With r2SCAN, we obtain for a Zn atom (bonded to 5 O; 3.82 Å from the defect) at interstitial H (charge -1; as H on metal; nearest metals In at 1.9 Å, In at 1.9 Å, Ga at 2.8 Å, Ga at 2.8 Å and Zn at 3.2 Å) in non-crystalline InGaZnO4 (remark: not checked against measurements; a learned potential made the glass; usually not the lowest form at this charge; includes a lasting rearrangement of the glass; without the cell's charged background, about 0.2 eV higher per unit of positive charge; with the core hole its sign may differ) an initial-state Zn 1s core-level binding energy shift relative to the Zn average in the defect-free film of -0.54 eV and an initial-state contribution to the Zn 1s binding energy shift, referenced to the same atom with no defect present of -0.30 eV.